{"compound": "hafnium dioxide", "space_group": "Pca2_1", "system": "Al_Hf-N_O, charge +1, spin 1/2, on the O site with 3 Hf at a mean 2.10 Å, about C1 symmetry, nucleus: Hf with 6 O at 2.03 to 2.20 Å and 1 N at 2.34 Å, 2.34 Å from the atom with the most spin", "method": "PBEsol on HSE06 geometries", "remark": "the electron may be partly the host's own", "integrated spin magnetization in the atom's Voronoi volume [electrons]": -0.007}
{"compound": "4H-SiC", "space_group": "P63mc", "system": "Al on Si's site next to vanadium (V, which isn't a vacancy) on Si's site, 4H polytype, charge -1, spin 1/2, on the hexagonal site of Si and the quasi-cubic site of Si, about Cs symmetry, nucleus: V with 4 C at 1.92 to 1.98 Å, part of the defect and with the most spin", "method": "DD-PBE0 on HSE06 geometries", "integrated spin magnetization in the atom's Voronoi volume [electrons]": 0.983}